Simulation summary

r2SCAN+rVV10 shifted to the HSE06 gap gives monoclinic Tl3PaBr7 (Cm, no. 8) an E_onset (direct absorption, α = 1/μm) of 4.29 eV, a computed absorption onset relative to the band gap of 1.19 eV, an E_onset (direct absorption, α = 10/μm) of 5.29 eV, a direct absorption coefficient at 589 nm of 0.00 per μm and an ideal solar cell efficiency for a 0.5 μm thick absorber with direct absorption only of 0.7 %. r2SCAN shifted to the HSE06 gap gives tetragonal Na2SrCeF8 (I-4m2, no. 119) an E_onset (direct absorption, α = 1/μm) of 4.85 eV, a computed absorption onset relative to the band gap of 0.12 eV, an E_onset (direct absorption, α = 10/μm) of 5.02 eV, a direct absorption coefficient at 589 nm of 0.00 per μm and an ideal solar cell efficiency for a 0.5 μm thick absorber with direct absorption only of 0.0 %. r2SCAN+rVV10 shifted to the HSE06 gap predicts that Li2HfI6 (R-3) has an E_onset (direct absorption, α = 1/μm) of 3.12 eV, a computed absorption onset relative to the band gap of 0.11 eV, an E_onset (direct absorption, α = 10/μm) of 3.31 eV, a direct absorption coefficient at 589 nm of 0.00 per μm and an ideal solar cell efficiency for a 0.5 μm thick absorber with direct absorption only of 3.2 %. r2SCAN+rVV10 shifted to the HSE06 gap gives CsRb2SbCl6 (R3) an E_onset (direct absorption, α = 1/μm) of 4.54 eV, a computed absorption onset relative to the band gap of 0.01 eV, an E_onset (direct absorption, α = 10/μm) of 4.57 eV, a direct absorption coefficient at 589 nm of 0.00 per μm and an ideal solar cell efficiency for a 0.5 μm thick absorber with direct absorption only of 0.0 %.